First-principles data

Task: estimate the HSE06 hybrid DFT result for Cu5Al (space group F-43m).
Answer: mean atomic volume 13.0 Å3/atom